At the r2SCAN level, trigonal FePtCr₂RhTe₄ (No. 156) (remark: the magnetic order is undecided) shows a largest local moment of 3.27 μB, a μ_0M of 0.20 T, an abs(P(E_F)) of 27 % and an E(lowest non-FM order) − E(FM) of -151.5 meV per magnetic atom.
According to r2SCAN, hexagonal YAlB₄ (No. 191) has a volumetric mass density of 4.36 g cm⁻³, an E_hull (compound itself excluded from the hull) of 231 meV per atom, a cohesive energy of 5.73 eV per atom and a density of states at the Fermi level of 0.20 per eV per atom.
According to r2SCAN, orthorhombic MnRuGa₆ (No. 65) has an incompressibility of 105 GPa.
At the the RPA on formation and cohesion (on r²SCAN's orbitals) level, YZrO2N (P63cm) (remark: from hcp Zr) shows a formation energy E_f at the RPA level of -3.11 eV per atom.
According to r2SCAN, orthorhombic CaY₂H₆ (No. 71) has a volumetric mass density of 3.41 g cm⁻³, an E_hull (compound itself excluded from the hull) of 18 meV per atom, a cohesive energy of 3.44 eV per atom and a density of states at the Fermi level of 0.21 per eV per atom.
According to HSE06, orthorhombic Na₂NiCoO₄ (No. 74) has a calculated E_g^dir of 1.54 eV.
At the r2SCAN level, monoclinic Cu₃MgAl₂O₆ (No. 12) shows a ΔH_f of -2.1 eV per atom.
According to r2SCAN, hexagonal FeRu (No. 187) has a shear modulus μ of 105 GPa and an elastic modulus of 271 GPa.
According to r2SCAN, SrMn4Al2Ge4 (I4/mmm) has a mean atomic volume of 18 Å³/atom.
At the r²SCAN+rVV10 level, monoclinic BaGa₄C₅ (No. 6) shows a magnetic moment of 0.0 μB per atom.
At the r2SCAN level, BaCo2SnN2 (P1) (remark: the magnetic order is undecided) shows a largest local moment of 2.00 μB, a μ_0M of 0.36 T, an abs(P(E_F)) of 10 % and an E(lowest non-FM order) − E(FM) of 0.0 meV per magnetic atom.
According to r²SCAN+rVV10, rhombohedral SrSnN₂ (No. 166) has a mean atomic volume of 14 Å³/atom.